Calculated properties

F adsorbed on clean TiN(100), coverage 11.2 nm⁻², reaction HF(g) → F(surface) + 1/2 H2(g), 0.71 nm² cell by rev-vdW-DF2//r2SCAN+rVV10 (remark: not checked against measurements; the slab may be too thin) => average ΔE of reaction over the coverage range from zero to the present coverage -1.28 eV
initially bare Cu(110), after adsorbing 5.6 H per nm², reaction 1/2 H2(g) → H(surface), 0.72 nm² cell by r2SCAN+rVV10 (remark: this method missed its lab check) => average ΔE of reaction over the coverage range from zero to the present coverage -0.31 eV, coverage-averaged reaction energy, 2.8 nm⁻² → this coverage -0.31 eV